First-principles data

With scattering in proportion to the density of states in r2SCAN with spin-orbit coupling, we obtain for LaMgGa (P-62m) (temperature: 300, doping: 20) a Seebeck coefficient at 300 K and an electron concentration of 10²⁰ cm⁻³ with a scattering rate proportional to the density of states of 20 μV/K and a S (p = 10²⁰ cm⁻³, T = 300 K, τ⁻¹ ∝ DOS) of 13 μV/K.
Calculations on HgNO₂ (P2₁/c) (temperature: 300, doping: 20) with scattering in proportion to the density of states in r2SCAN with spin-orbit coupling yield a Seebeck coefficient at 300 K and an electron concentration of 10²⁰ cm⁻³ with a scattering rate proportional to the density of states of -149 μV/K and a S (p = 10²⁰ cm⁻³, T = 300 K, τ⁻¹ ∝ DOS) of 123 μV/K.